DFT results

cubic Ni4ZrTe (F-43m, #216)
functional: r²SCAN
mean atomic volume: 13.9 Å³/atom

orthorhombic RuLuO4 (P21212, #18)
functional: r²SCAN
largest atom-resolved magnetic moment: 1.41 μB
magnetic polarization J: 0.00 T
energy change from FM to the most stable non-FM ordering: -128 meV per magnetic atom

triclinic Mn3Pr4GeO12 (P-1, #2)
functional: HSE
remark: 4f levels left out
calculated band gap: 1.83 eV

tetragonal PdCs2I2Cl4 (I4/mmm, #139)
functional: HSEsol
calculated band gap: 1.76 eV

trigonal Zn2KSb2 (P-3m1, #164)
functional: r²SCAN
net spin moment: 0.00 μB per atom

hexagonal Mg2Sr2LiN3 (P63/mmc, #194)
functional: r2SCAN+rVV10
calculated direct band gap: 1.95 eV

MgAl2S4 (I-4)
functional: HSEsol
net spin moment: 0.00 μB per atom

orthorhombic TaMg3O3F5 (Pmm2, #25)
functional: r²SCAN
mean atomic volume: 11.2 Å³/atom